First-principles data

- cubic Al (Fm-3m), under a constant hydrostatic pressure of 8 GPa, in tension along [100], other stresses relaxed, stress and strain counted from the hydrostatic state: r²SCAN (remark: past the first instability in r2SCAN) true tensile stress (at 17.5% tensile strain) 17.4 GPa, true tensile stress (at 20% tensile strain) 18.9 GPa, true tensile stress (at 22.5% tensile strain) 20.3 GPa, true tensile stress (at 25% tensile strain) 21.4 GPa, true tensile stress (at 27.5% tensile strain) 22.2 GPa, true tensile stress (at 30% tensile strain) 22.8 GPa
- AlN (P6_3mc), ordered alloy formed by replacing 1 out of every 8 N atoms with C, wurtzite structure, neutral Al8N7C cell of symmetry Cm, in tension along [0001], other stresses relaxed: GGA-PBEsol (remark: the cell distorts with no load, and only one orientation of that was followed) true tensile stress (at 1% tensile strain) 2.72 GPa, true tensile stress (at 2.5% tensile strain) 7.41 GPa, true tensile stress (at 5% tensile strain) 15.7 GPa, true tensile stress (at 7.5% tensile strain) 23.6 GPa, true tensile stress (at 10% tensile strain) 30.7 GPa, true tensile stress (at 12.5% tensile strain) 36.1 GPa
- Si (Fd-3m), ordered alloy formed by replacing 1 out of every 16 Si atoms with Sn, neutral Si15Sn cell of symmetry F-43m, in tension along [111], other stresses relaxed: r²SCAN true tensile stress (at 1% tensile strain) 1.78 GPa, true tensile stress (at 2.5% tensile strain) 4.37 GPa, true tensile stress (at 5% tensile strain) 8.41 GPa, true tensile stress (at 7.5% tensile strain) 12.0 GPa, true tensile stress (at 10% tensile strain) 15.0 GPa, true tensile stress (at 12.5% tensile strain) 17.4 GPa
- trigonal SiO2 (P3_121), α-quartz structure, in tension along [10-11], other stresses relaxed: GGA-PBEsol (remark: the indices depend on the axes' setting, which may be turned 180° about c from the usual one) true tensile stress (at 27.5% tensile strain) 43.0 GPa, true tensile stress (at 30% tensile strain) 45.8 GPa, true tensile stress (at 32.5% tensile strain) 46.9 GPa, true tensile stress (at 35% tensile strain) 46.3 GPa, true tensile stress (at 37.5% tensile strain) 43.8 GPa
- cubic TiN (Fm-3m), in tension along [111], other stresses relaxed: RPBE (remark: past the first instability in r2SCAN) true tensile stress (at 47.5% tensile strain) 94.2 GPa
- GaN (P63mc), wurtzite structure, in tension along [0001], other stresses relaxed: r²SCAN true tensile stress (at 13.4% tensile strain) 34.6 GPa, true tensile stress (at 15% tensile strain) 33.5 GPa, true tensile stress (at 17.5% tensile strain) 27.3 GPa
- cubic NiAl (Pm-3m), under a constant hydrostatic pressure of 8 GPa, in tension along [100], other stresses relaxed, stress and strain counted from the hydrostatic state: r²SCAN (remark: past the first instability in r2SCAN) true tensile stress (at 55% tensile strain) 51.8 GPa, true tensile stress (at 57.5% tensile strain) 52.7 GPa, true tensile stress (at 60% tensile strain) 53.3 GPa, true tensile stress (at 62.5% tensile strain) 53.7 GPa, true tensile stress (at 65% tensile strain) 53.6 GPa, true tensile stress (at 67.5% tensile strain) 53.1 GPa
- GaAs (F-43m), ordered alloy formed by replacing 1 out of every 8 As atoms with P, neutral Ga8As7P cell of symmetry F-43m, in tension along [111], other stresses relaxed: r²SCAN true tensile stress (at 15% tensile strain) 13.4 GPa, true tensile stress (at 17.5% tensile strain) 13.0 GPa
- cubic InP (F-43m), under a constant hydrostatic pressure of 4 GPa, in tension along [100], other stresses relaxed, stress and strain counted from the hydrostatic state: RPBE true tensile stress (at 1% tensile strain) 0.55 GPa, true tensile stress (at 2.5% tensile strain) 1.42 GPa, true tensile stress (at 5% tensile strain) 3.02 GPa, true tensile stress (at 7.5% tensile strain) 4.74 GPa, true tensile stress (at 10% tensile strain) 6.56 GPa, true tensile stress (at 12.5% tensile strain) 8.44 GPa
- cubic C (Fd-3m), under a constant hydrostatic pressure of 4 GPa, in tension along [100], other stresses relaxed, stress and strain counted from the hydrostatic state: RPBE true tensile stress (at 1% tensile strain) 10.2 GPa, true tensile stress (at 2.5% tensile strain) 25.1 GPa, true tensile stress (at 5% tensile strain) 49.0 GPa, true tensile stress (at 7.5% tensile strain) 71.6 GPa, true tensile stress (at 10% tensile strain) 92.6 GPa, true tensile stress (at 12.5% tensile strain) 112.1 GPa
- cubic TaN (Fm-3m), in tension along [111], other stresses relaxed: GGA-PBEsol (remark: in r2SCAN the structure is unstable, or nearly so, even before it's strained) true tensile stress (at 30% tensile strain) 70.3 GPa, true tensile stress (at 32.5% tensile strain) 77.4 GPa, true tensile stress (at 35% tensile strain) 84.0 GPa, true tensile stress (at 37.5% tensile strain) 89.9 GPa, true tensile stress (at 40% tensile strain) 94.8 GPa, true tensile stress (at 42.5% tensile strain) 98.7 GPa
- cubic Cu (Fm-3m), under a constant hydrostatic tension of 2 GPa, in tension along [100], other stresses relaxed, stress and strain counted from the hydrostatic state: r²SCAN (remark: past the first instability in r2SCAN) true tensile stress (at 12.5% tensile strain) 12.7 GPa, true tensile stress (at 15% tensile strain) 15.3 GPa, true tensile stress (at 17.5% tensile strain) 17.7 GPa, true tensile stress (at 20% tensile strain) 19.8 GPa, true tensile stress (at 22.5% tensile strain) 21.7 GPa, true tensile stress (at 25% tensile strain) 23.1 GPa